intermetallic LaAl5 in Cmmm, No. 65
functional: DFT-r2SCAN
atomic volume: 20.0 Å3/atom

skutterudite rhodium triantimonide
functional: DFT-r2SCAN
average QTAIM atomic volume of Rh: 19.9 Å³
average QTAIM atomic volume of Sb: 26.7 Å³

FeH3 (iron trihydride) in Pm-3m, No. 221
functional: DFT-HSE06
computed E_gap: 0.00 eV

copper aluminum silicide (Cu4AlSi) in Cmcm, No. 63
functional: DFT-r2SCAN
ε′(633 nm): -7.9
imaginary permittivity ε″ at 633 nm: 15

PrNi3In6 in Pmmn
functional: DFT-r2SCAN
ε′(633 nm): 1.5
imaginary permittivity ε″ at 633 nm: 23

cerium yttrium scandium phosphide (Ce2YSc3P6) in C2/m, No. 12
functional: DFT-r2SCAN
atomic volume: 21.6 Å3/atom

Ra3CdGe2O8 in P-3m1
functional: DFT-r2SCAN
occupation n_2p per O atom: 5.2
centroid of the occupied O 2p PDOS (E_VBM = 0): -1.45 eV

Sr2PtIrO6 in C2/m
functional: r2SCAN shifted to the HSE06 gap
589 nm refractive index for polarization 10° off the c-axis: 2.19
n (E ∥ b, λ = 589 nm): 2.46
n (λ = 589 nm, E nearly ⊥ bc): 2.64

K3CeNp2Se6 in C2/m
functional: r2SCAN+rVV10
atomic volume: 30.6 Å3/atom

niobium tin hydride (Nb3SnH2) in Ama2, No. 40
functional: DFT-r2SCAN
PDOS(E_F) of niobium 4d orbitals per eV per atom of Nb: 0.57
PDOS(E_F) of tin 5s orbitals per eV per atom of Sn: 0.010
PDOS(E_F) of tin 5p orbitals per eV per atom of Sn: 0.091
PDOS(E_F) of hydrogen 1s orbitals per eV per atom of H: 0.007

BiMgO2F in P2_1/m, No. 11
functional: DFT-r2SCAN
magnitude of C_Q(Mg): 4.24 MHz
highest-frequency Mg NQR line: 1.21 MHz
electric field gradient (EFG) V_zz at fluorine nuclei: -2.04 ×10²¹ V/m²
η_Q(F): 0.75

silver copper iridium fluoride (AgCuIrF6) in P4_2nm, No. 102
functional: DFT-r2SCAN
atomic volume: 13.4 Å3/atom